Simulation summary

r²SCAN gives an H atom (neighbours Zn at 1.65 Å (which has 3 O), In at 2.08 Å (5 O); nearest O at 2.48 and 2.62 Å) at interstitial H (charge 0; as H on metal; nearest metals Zn at 1.6 Å, In at 2.1 Å, Zn at 3.2 Å, In at 3.5 Å and Ga at 3.6 Å) in amorphous InGaZnO4 of low density (4.75 g/cm³) (remark: a learned potential made the glass; the structure isn't a minimum in HSE06; this form is never the stable one in HSE06) a ¹H Fermi contact hyperfine coupling of 570 MHz, a ¹H hyperfine coupling tensor principal component (smallest in magnitude) of 568 MHz, a principal value of A(¹H) with the second-largest magnitude of 571 MHz and a ¹H hyperfine interaction along the principal axis of strongest coupling of 572 MHz.